{"formula": "a-InGaZnO4 cooled at a rate of 3 × 10¹² K/s", "case": "O atom (neighbours Ga at 1.82 Å (which has 4 O), Ga at 1.87 Å (3 O), In at 2.08 Å (5 O); 2.58 Å from the defect) at an O vacancy holding one H (charge -1; as H on metal; the missing O was bonded to 1 In and 2 Ga; nearest metals Ga at 1.6 Å, In at 1.6 Å, Ga at 2.2 Å, In at 3.1 Å and Ga at 3.6 Å)", "xc": "HSE06 on r2SCAN geometries", "remark": "such values missed their lab check; a learned potential made the glass; metals trap two of the electrons, and in HSE06 such forms are almost never as stable as charge +1", "¹⁷O quadrupole coupling C_Q (eQV_zz/h) [MHz]": 5.38, "quadrupolar asymmetry parameter ηQ": 0.49}
{"formula": "amorphous In-Ga-Zn oxide (In:Ga:Zn = 2:1:2)", "case": "O atom (bonded to 2 In and 2 Zn at 1.92 to 2.20 Å), defect-free, quenched sample 1", "xc": "r2SCAN", "remark": "such values missed their lab check; a learned potential made the glass", "¹⁷O quadrupole coupling C_Q (eQV_zz/h) [MHz]": 3.50, "quadrupolar asymmetry parameter ηQ": 0.15}
{"formula": "a-In–Ga–Zn–O with cation ratio In:Ga:Zn = 4:2:3", "case": "O atom (bonded to 1 In, 1 Ga and 1 Zn; 3.49 Å from the defect) at interstitial H (charge -1; as H on metal; nearest metals In at 1.8 Å, Zn at 1.8 Å, Ga at 2.8 Å, In at 2.9 Å and Zn at 3.0 Å)", "xc": "r2SCAN", "remark": "such values missed their lab check; a learned potential made the glass; usually not the lowest form at this charge", "¹⁷O quadrupole coupling C_Q (eQV_zz/h) [MHz]": 5.35, "quadrupolar asymmetry parameter ηQ": 0.81}
{"formula": "amorphous indium-zinc oxide (1:3 In:Zn)", "case": "O atom (neighbours Zn at 1.97 Å (which has 4 O), Zn at 2.00 Å (4 O), Zn at 2.05 Å (4 O), Zn at 2.16 Å (4 O); 1.97 Å from the defect) at an O vacancy (charge +2; the missing O was bonded to 2 In and 2 Zn; nearest metals Zn at 1.8 Å, Zn at 2.4 Å, In at 2.6 Å, Zn at 2.6 Å and In at 2.7 Å)", "xc": "r2SCAN", "remark": "such values missed their lab check; a learned potential made the glass", "¹⁷O quadrupole coupling C_Q (eQV_zz/h) [MHz]": -3.92, "quadrupolar asymmetry parameter ηQ": 0.45}
{"formula": "amorphous In-Ga-Zn oxide (In:Ga:Zn = 1:2:1)", "case": "O atom (bonded to 2 In and 1 Ga; 2.54 Å from the defect) at an O vacancy holding one H (charge -1; as H on metal; the missing O was bonded to 3 Ga; nearest metals Ga at 1.4 Å, Zn at 2.0 Å, Ga at 2.3 Å, Zn at 3.0 Å and Ga at 3.2 Å)", "xc": "HSE06 on r2SCAN geometries", "remark": "such values missed their lab check; a learned potential made the glass; metals trap two of the electrons, and in HSE06 such forms are almost never as stable as charge +1", "¹⁷O quadrupole coupling C_Q (eQV_zz/h) [MHz]": 5.59}
{"formula": "a-In–Ga–Zn–O with cation ratio In:Ga:Zn = 1:3:6", "case": "O atom (bonded to 4 Zn at 1.92 to 2.14 Å), non-defective cell, melt-quench realization 4", "xc": "r2SCAN", "remark": "such values missed their lab check; a learned potential made the glass", "¹⁷O quadrupole coupling C_Q (eQV_zz/h) [MHz]": -1.35, "quadrupolar asymmetry parameter ηQ": 0.56}
{"formula": "glassy In2O3", "case": "O atom (bonded to 4 In; to 3 In without the defect; 2.83 Å from the defect) at an O vacancy holding two H (charge 0; as two H on metals; the missing O was bonded to 4 In; nearest metals In at 2.0 Å, In at 2.1 Å, In at 2.9 Å, In at 3.2 Å and In at 3.6 Å)", "xc": "LAK on r2SCAN geometries", "remark": "such values missed their lab check; a learned potential made the glass; the structure isn't a minimum in HSE06", "¹⁷O quadrupole coupling C_Q (eQV_zz/h) [MHz]": 3.17}
{"formula": "amorphous In-Ga-Zn oxide (In:Ga:Zn = 1:3:2)", "case": "O atom (bonded to 1 In and 3 Zn; 3.24 Å from the defect) at interstitial H (charge -1; as a hydroxyl; nearest metals Ga at 2.4 Å, Zn at 2.6 Å, In at 3.0 Å, Ga at 3.1 Å and Zn at 3.3 Å)", "xc": "LAK on r2SCAN geometries", "remark": "such values missed their lab check; a learned potential made the glass; metals trap two of the electrons, and in HSE06 such forms are almost never as stable as charge +1; includes a lasting rearrangement of the glass", "¹⁷O quadrupole coupling C_Q (eQV_zz/h) [MHz]": -2.89}
{"formula": "a-In–Ga–Zn–O with cation ratio In:Ga:Zn = 2:2:1", "case": "O atom (bonded to 1 In and 2 Ga; 3.41 Å from the defect) at interstitial H (charge +1; as a hydroxyl; nearest metals Ga at 2.4 Å, In at 2.5 Å, Ga at 2.7 Å, Ga at 2.8 Å and In at 3.2 Å)", "xc": "LAK on r2SCAN geometries", "remark": "such values missed their lab check; a learned potential made the glass; the sign means little, as η is near 1", "¹⁷O quadrupole coupling C_Q (eQV_zz/h) [MHz]": 3.82}
{"formula": "amorphous indium-gallium oxide (1:5 In:Ga)", "case": "O atom (bonded to 3 Ga; 2.52 Å from the defect) at an O vacancy holding two H (charge +2; as one H on metal and a hydroxyl; the missing O was bonded to 3 Ga; nearest metals Ga at 2.0 Å, Ga at 2.2 Å, Ga at 2.6 Å, Ga at 3.2 Å and Ga at 3.4 Å)", "xc": "r2SCAN", "remark": "such values missed their lab check; a learned potential made the glass", "¹⁷O quadrupole coupling C_Q (eQV_zz/h) [MHz]": 5.71, "quadrupolar asymmetry parameter ηQ": 0.69}
{"formula": "amorphous In-Ga-Zn oxide (In:Ga:Zn = 4:1:1)", "case": "O atom (bonded to 2 In and 1 Ga at 1.85 to 2.14 Å), defect-free, quenched sample 2", "xc": "r2SCAN", "remark": "such values missed their lab check; a learned potential made the glass", "¹⁷O quadrupole coupling C_Q (eQV_zz/h) [MHz]": 4.85, "quadrupolar asymmetry parameter ηQ": 0.71}
{"formula": "amorphous indium-zinc oxide (1:5 In:Zn)", "case": "O atom (bonded to 1 In and 3 Zn at 1.93 to 2.14 Å), non-defective cell, melt-quench realization 2", "xc": "r2SCAN with semicore states", "remark": "such values missed their lab check; a learned potential made the glass", "¹⁷O quadrupole coupling C_Q (eQV_zz/h) [MHz]": 1.62}
{"formula": "amorphous In-Ga oxide (In:Ga = 3:1)", "case": "O atom (bonded to 1 In and 2 Ga at 1.81 to 2.19 Å), defect-free, quenched sample 2", "xc": "LAK on r2SCAN geometries", "remark": "such values missed their lab check; a learned potential made the glass", "¹⁷O quadrupole coupling C_Q (eQV_zz/h) [MHz]": 5.12}
{"formula": "a-In–Ga–Zn–O with cation ratio In:Ga:Zn = 5:1:3", "case": "O atom (bonded to 1 In and 3 Zn; 3.77 Å from the defect) at an O vacancy holding one H (charge +1; as H on metal; the missing O was bonded to 2 In, 1 Ga and 1 Zn; nearest metals Ga at 2.0 Å, In at 2.3 Å, In at 2.5 Å, Zn at 2.5 Å and In at 3.4 Å)", "xc": "LAK on r2SCAN geometries", "remark": "such values missed their lab check; a learned potential made the glass", "¹⁷O quadrupole coupling C_Q (eQV_zz/h) [MHz]": 3.16}